DFT results

* gaseous SeH(NEt2), name: (diethylamido)hydridoselenium: ωB97X-D3(BJ) net Hirshfeld charge on the Se atom 0.05 e, Hirshfeld charge of the monatomic H ligand on the Se center 0.02 e, sum of Hirshfeld atomic charges over the diethylamido ligand -0.07 e